[r2SCAN + harmonic transition-state theory] regular O atom near the a-Al2O3/a-InGa3Zn2O8 interface, 5.1 Å into the amorphous Al2O3 from interface 2, total charge +1, reaction: O-H → H on another O, sought towards the channel's middle (remark: one path at one site in one model; only H's modes are counted; no tunnelling; not checked against measurements): forward kinetic isotope effect, kH/kD, at 125 °C = 2.9, forward kinetic isotope effect, kH/kD, at 400 °C = 2.1, KIE (kH/kD) of the reverse reaction at 125 °C = 3.0, KIE (kH/kD) of the reverse reaction at 400 °C = 2.2
[DFT (r2SCAN)] (122) twin boundary in MnP-type NiSi: radius of the largest sphere that contains no nucleus = 2.18 Å
[CCSD(T)//PBE0-D3(BJ)] the gas-phase reaction WO2I2 + SiH4 → WO2HI + SiH3I (remark: not checked against measurements): 298 K reaction enthalpy = 61.7 kJ mol⁻¹
[r2SCAN+rVV10] wurtzite AlN with B on 4.17% of the cation sites and Gd on 4.17% of the cation sites, stress-free, one quasi-random Al44B2Gd2N48 cell (remark: this method missed its lab check): ε∞,⊥ = 4.42, ion-clamped dielectric constant parallel to c = 4.56
[r2SCAN on HSE06 geometries] 4H-SiC [P63mc, #186], oxygen–fluorine complex (O_{i}–F_{C}), 4H polytype, charge 0, spin 1/2, on the quasi-cubic site of C, about Cs symmetry, nucleus: F with 2 Si at 1.77 Å, part of the defect, 1.77 Å from the atom with the most spin (remark: probably depends on the cell's size; in a test radical the isotropic part was over 25% off the all-electron value): ¹⁹F isotropic hyperfine interaction A_iso = 536 MHz, ¹⁹F dipolar hyperfine coupling T (A∥ = A_iso + 2T) = 9.52 MHz
[r2SCAN with semicore states] amorphous In-Zn-O with In:Zn = 1:2, O atom (bonded to 4 Zn at 1.91 to 2.01 Å), defect-free, quenched sample 2 (remark: such values missed their lab check; a learned potential made the glass): ¹⁷O quadrupolar coupling constant C_Q = 1.80 MHz
[r2SCAN+rVV10 + transition-state theory with a kT/h prefactor] unsaturated bond on Si coordinated by two Si atoms and one O atom close to where the HfO2/SiO2 film meets the Si(001) surface (model 2), 0.5 Å into the Si from interface 4, the lower (001) face of Si against SiO2, total charge 0, reaction: Si• + H2 → Si-H + H (remark: one path at one site in one model; the released atom ends up bonded, not free; the same calculation in HSE06 missed its lab check): log10 of the zero-point-energy-corrected forward reaction frequency in Hz (s⁻¹) at 125 °C = 2.5, log10 of the zero-point-energy-corrected forward reaction frequency in Hz (s⁻¹) at 400 °C = 7.0, log10(k_reverse [s⁻¹]) at 125 °C, incl. ZPE = 1.1, log10(k_reverse [s⁻¹]) at 400 °C, incl. ZPE = 6.2
[TASK on r2SCAN geometries] SiGe (F-43m) with Sn replacing 0.926% of the Ge atoms (2.2×10²⁰ cm⁻³), ordered alloy, periodic array of neutral dopants, at the undoped r2SCAN lattice, no spin-orbit coupling (remark: not checked against measurements): free carriers per dopant in the host bands = 0.00